HSE06 predicts that a C self-interstitial paired with the H interstitial in carbon (No. 227) (charge 0, spin 1/2, about Cs symmetry, nucleus: C with 1 H at 1.01 Å and 3 C at 1.32 to 1.44 Å, part of the defect, 1.32 Å from the atom with the most spin) has a ¹³C Fermi contact term a of -27.4 MHz, a ¹³C anisotropic hyperfine parameter b (A∥ = a + 2b) of -2.36 MHz, a spin-up minus spin-down electron count in the atom's Voronoi cell of 0.002 electrons, a s contribution to the site's PAW-sphere spin magnetisation of -0.004 electrons and a site-projected net spin of p character (PAW sphere) of -0.014 electrons.

DD-PBE0 on HSE06 geometries gives a Si monovacancy paired with the H interstitial in 4H-silicon carbide (No. 186) (4H polytype, charge 0, spin 3/2, on the hexagonal site of Si, about C3v symmetry, nucleus: C with 4 Si at 1.88 to 1.89 Å, 2.91 Å from the atom with the most spin, mean of 6 alike) (remark: a state with opposed spins is lower; not HSE06's ground state) a ¹³C Fermi contact term a of 5.92 MHz, a ¹³C anisotropic hyperfine parameter b (A∥ = a + 2b) of 1.73 MHz and a spin-up minus spin-down electron count in the atom's Voronoi cell of 0.046 electrons.